DFT results

Calculations on a W-for-Mo substitution in MoB [C2/c] (1 of 14 replaced) with r2SCAN yield a substitution energy of 0.25 eV.
Calculations on Bi substituting for Ge (next to 3 Si and 1 Sn) in SnSi2CGe2 [P3m1] (1 in 8) with rev-vdW-DF2 (remark: doubtful: it includes the strain energy of another functional's geometry) yield a substitution energy of 1.73 eV.
Calculations on Ir substituting for Ru in marcasite-type RuAs2 [Pnnm] (1 in 8) with PBE (remark: doubtful: it includes the strain energy of another functional's geometry) yield a substitution energy of 0.16 eV.
With PBEsol, we obtain for an Al-for-Si substitution (site 5 of 5) in SnSi5C6 [P3m1] (1 of 15 replaced) (remark: doubtful: it includes the strain energy of another functional's geometry) a substitution energy of 0.98 eV.